First-principles data

* TS-1 of the aqueous oxidation of the Ge–Si bond of Ge(SiH₃)(OH)₂–SiH₃ (cluster representing SiGe) by HO₂⁻, 2 further explicit waters, etchant at 1 mol/L, multistep oxidation; at this point: Si-O forms: B3LYP-D4/C-PCM Ge-Si distance (bond to the leaving group) 2.413 Å, magnitude of the imaginary frequency 61 cm-1
* the first transition state in the aqueous oxidation of the Ge-Si bond of Ge(OH)3-SiH3 (a cluster model of SiGe) by H2O2 with F⁻, 3 further explicit waters, etchant at 1 mol/L, its parts already together, multistep oxidation; at this point: Si-F forms: B3LYP-D4/C-PCM Ge-Si distance (bond to the leaving group) 2.386 Å, magnitude of the imaginary frequency 126 cm-1
* first transition state in the aqueous oxidation of the Ge-Si bond of Ge(OH)-Si at a corner of a ten-atom cage cut from silicon and capped with H, as on a (111) face, with Si elsewhere (a cluster model of SiGe) by peracetic acid, 3 further explicit waters, etchant at 1 mol/L, multistep oxidation; at this point: Si-O forms: B3LYP-D4/C-PCM Ge-Si distance (bond to the leaving group) 2.393 Å, magnitude of the imaginary frequency 73 cm-1